Calculated properties

diamond (C), N substitutional adjacent to a H interstitial, charge +1, spin 1/2, about C3v symmetry, nucleus: H with 1 N at 1.07 Å and 1 C at 1.20 Å, part of the defect, 1.2 Å from the atom with the most spin / DD-PBE0 on HSE06 geometries / isotropic component of the ¹H hyperfine tensor -16.2 MHz / T(¹H) (A∥ = A$_{iso}$ + 2T) 71.2 MHz / Voronoi atomic spin population ρ 0.131 electrons
alpha-Al2O3 (R-3c), vacancy of Al next to interstitial H, charge 0, spin 1, about C1 symmetry, nucleus: H with 1 O at 0.98 Å, part of the defect, 3.22 Å from the atom with the most spin / DD-PBE0 on HSE06 geometries (remark: the ground state is unsure) / isotropic component of the ¹H hyperfine tensor -0.28 MHz / T(¹H) (A∥ = A$_{iso}$ + 2T) 2.89 MHz / Voronoi atomic spin population ρ 0.004 electrons
wurtzite AlN (P6$_{3}$mc), H interstitial, charge 0, spin 1/2, about C3v symmetry, nucleus: H with 3 Al at 1.97 Å and 3 N at 2.10 to 2.11 Å, part of the defect and with the most spin / r²SCAN on HSE06 geometries (remark: this charge is never the stable one) / isotropic component of the ¹H hyperfine tensor 1162 MHz / T(¹H) (A∥ = A$_{iso}$ + 2T) 0.10 MHz / Voronoi atomic spin population ρ 0.525 electrons
baddeleyite (ZrO$_{2}$), N replacing O adjacent to a H interstitial, charge -1, spin 1/2, on the O site with 3 Zr at a mean 2.09 Å, about C1 symmetry, nucleus: H with 1 N at 1.03 Å and 2 Zr at 2.41 to 2.49 Å, part of the defect, 2.41 Å from the atom with the most spin / DD-PBE0 on HSE06 geometries (remark: this charge is never the stable one) / isotropic component of the ¹H hyperfine tensor 6.14 MHz / T(¹H) (A∥ = A$_{iso}$ + 2T) 2.05 MHz / Voronoi atomic spin population ρ 0.012 electrons
4H-SiC (P6$_{3}$mc), P replacing C adjacent to a H interstitial, 4H polytype, charge +1, spin 1/2, on the hexagonal site of C, about Cs symmetry, nucleus: H with 1 P at 1.72 Å and 1 Si at 1.95 Å, part of the defect and with the most spin / HSE06 (remark: this charge is never the stable one) / isotropic component of the ¹H hyperfine tensor 797 MHz / T(¹H) (A∥ = A$_{iso}$ + 2T) 2.15 MHz / Voronoi atomic spin population ρ 0.373 electrons / site-projected net spin of s character (PAW sphere) 0.206 electrons / p contribution to the site's PAW-sphere spin magnetisation 0.001 electrons
c-Si, Si vacancy adjacent to a H interstitial, charge -1, spin 1, about C3v symmetry, nucleus: H with 1 Si at 1.48 Å, part of the defect, 2.72 Å from the atom with the most spin / r²SCAN on HSE06 geometries (remark: the ground state is unsure) / isotropic component of the ¹H hyperfine tensor -0.01 MHz / T(¹H) (A∥ = A$_{iso}$ + 2T) 0.47 MHz / Voronoi atomic spin population ρ 0.087 electrons
rutile GeO$_{2}$ (P4$_{2}$/mnm), Ge vacancy adjacent to a H interstitial, charge -2, spin 1/2, about Cs symmetry, nucleus: H with 1 O at 0.98 Å, part of the defect, 2.95 Å from the atom with the most spin / r²SCAN on HSE06 geometries / isotropic component of the ¹H hyperfine tensor 0.03 MHz / T(¹H) (A∥ = A$_{iso}$ + 2T) 2.09 MHz / Voronoi atomic spin population ρ -0.001 electrons
monoclinic HfO2 (P21/c), interstitial H, charge 0, spin 1/2, about C1 symmetry, nucleus: H with 1 O at 1.80 Å and 2 Hf at 2.13 to 2.50 Å, part of the defect and with the most spin / DD-PBE0 on HSE06 geometries (remark: this charge is never the stable one) / isotropic component of the ¹H hyperfine tensor 1115 MHz / T(¹H) (A∥ = A$_{iso}$ + 2T) 6.30 MHz / Voronoi atomic spin population ρ 0.602 electrons
β-Ga$_{2}$O$_{3}$ (C2/m), N replacing O adjacent to a H interstitial, charge +1, spin 1/2, on the O site with 3 Ga at a mean 1.87 Å, about C1 symmetry, nucleus: H with 1 O at 1.05 Å, part of the defect, 3.29 Å from the atom with the most spin / DD-PBE0 on HSE06 geometries (remark: this charge is never the stable one) / isotropic component of the ¹H hyperfine tensor 0.05 MHz / T(¹H) (A∥ = A$_{iso}$ + 2T) 1.96 MHz / Voronoi atomic spin population ρ 0.000 electrons
HfSiO4 (I41/amd), interstitial H, charge 0, spin 1/2, about C2 symmetry, nucleus: H with 2 Si at 1.91 Å and 4 O at 1.92 to 2.04 Å, part of the defect and with the most spin / HSE06 (remark: this charge is never the stable one) / isotropic component of the ¹H hyperfine tensor 1236 MHz / T(¹H) (A∥ = A$_{iso}$ + 2T) -6.01 MHz / Voronoi atomic spin population ρ 0.594 electrons / site-projected net spin of s character (PAW sphere) 0.322 electrons / p contribution to the site's PAW-sphere spin magnetisation 0.002 electrons
sinoite (Si$_{2}$N$_{2}$O), Al replacing Si adjacent to a H interstitial, charge +1, spin 1/2, about C1 symmetry, nucleus: H with 1 N at 1.03 Å, part of the defect, 3.11 Å from the atom with the most spin / PBEsol on HSE06 geometries / isotropic component of the ¹H hyperfine tensor -0.19 MHz / T(¹H) (A∥ = A$_{iso}$ + 2T) 0.98 MHz / Voronoi atomic spin population ρ 0.000 electrons
periclase (MgO), Mg vacancy adjacent to a H interstitial, charge 0, spin 1/2, about C4v symmetry, nucleus: H with 1 O at 0.98 Å, part of the defect, 3.13 Å from the atom with the most spin / r²SCAN on HSE06 geometries (remark: HSE06, which gave the structure, may spread the hole too far) / isotropic component of the ¹H hyperfine tensor -0.02 MHz / T(¹H) (A∥ = A$_{iso}$ + 2T) 1.55 MHz / Voronoi atomic spin population ρ -0.001 electrons
hexagonal La2O3 (P-3m1), interstitial H next to interstitial H, charge -1, spin 1/2, about C2 symmetry, nucleus: H with 6 O at 2.46 to 2.47 Å and 6 La at 2.71 to 2.77 Å, part of the defect and with the most spin / PBEsol on HSE06 geometries (remark: this charge is never the stable one) / isotropic component of the ¹H hyperfine tensor 939 MHz / T(¹H) (A∥ = A$_{iso}$ + 2T) 1.92 MHz / Voronoi atomic spin population ρ 0.551 electrons
beta-Si$_{3}$N$_{4}$, H interstitial adjacent to an O interstitial, charge 0, spin 1/2, about C1 symmetry, nucleus: H with 1 O at 0.97 Å, part of the defect, 0.97 Å from the atom with the most spin / HSE06 (remark: this charge is never the stable one) / isotropic component of the ¹H hyperfine tensor -45.1 MHz / T(¹H) (A∥ = A$_{iso}$ + 2T) 32.0 MHz / Voronoi atomic spin population ρ 0.020 electrons / site-projected net spin of s character (PAW sphere) -0.011 electrons / p contribution to the site's PAW-sphere spin magnetisation 0.006 electrons
α-quartz SiO2 (P3221), B on Si's site next to interstitial H, charge +1, spin 1/2, about C1 symmetry, nucleus: H with 1 O at 0.98 Å, part of the defect, 2.92 Å from the atom with the most spin / r²SCAN on HSE06 geometries (remark: HSE06, which gave the structure, may spread the hole too far) / isotropic component of the ¹H hyperfine tensor 0.08 MHz / T(¹H) (A∥ = A$_{iso}$ + 2T) 2.21 MHz / Voronoi atomic spin population ρ -0.001 electrons
wurtzite GaN, Ga vacancy adjacent to a H interstitial, charge 0, spin 1, about Cs symmetry, nucleus: H with 1 N at 1.03 Å, part of the defect, 2.73 Å from the atom with the most spin / HSE06 / isotropic component of the ¹H hyperfine tensor 0.56 MHz / T(¹H) (A∥ = A$_{iso}$ + 2T) -1.62 MHz / Voronoi atomic spin population ρ 0.010 electrons
h-BN (P63/mmc), vacancy of B next to interstitial H, at the measured lattice, charge -1, spin 1/2, about C2v symmetry, nucleus: H with 1 N at 1.02 Å, part of the defect, 1.87 Å from the atom with the most spin / DD-PBE0 on HSE06 geometries / isotropic component of the ¹H hyperfine tensor 0.96 MHz / T(¹H) (A∥ = A$_{iso}$ + 2T) -7.82 MHz / Voronoi atomic spin population ρ 0.021 electrons
bixbyite In$_{2}$O$_{3}$ (Ia-3), H interstitial adjacent to the O self-interstitial, charge 0, spin 1/2, about C1 symmetry, nucleus: H with 1 O at 0.98 Å, part of the defect, 3.44 Å from the atom with the most spin / r²SCAN on HSE06 geometries (remark: this charge is never the stable one) / isotropic component of the ¹H hyperfine tensor 0.75 MHz / T(¹H) (A∥ = A$_{iso}$ + 2T) 1.67 MHz / Voronoi atomic spin population ρ 0.001 electrons
wurtzite ZnO, Zn vacancy adjacent to a H interstitial, charge 0, spin 1/2, about C1 symmetry, nucleus: H with 1 O at 0.98 Å, part of the defect, 2.83 Å from the atom with the most spin / DD-PBE0 on HSE06 geometries / isotropic component of the ¹H hyperfine tensor 0.10 MHz / T(¹H) (A∥ = A$_{iso}$ + 2T) 3.14 MHz / Voronoi atomic spin population ρ 0.000 electrons
InGaZnO4 (P2/m), interstitial F next to interstitial H, Ga and Zn ordered in rows, charge +1, spin 1/2, about C1 symmetry, nucleus: H with 1 O at 0.97 Å, part of the defect, 5.74 Å from the atom with the most spin / r²SCAN on HSE06 geometries (remark: a lower, rearranged state exists) / isotropic component of the ¹H hyperfine tensor -0.15 MHz / T(¹H) (A∥ = A$_{iso}$ + 2T) 0.84 MHz / Voronoi atomic spin population ρ 0.000 electrons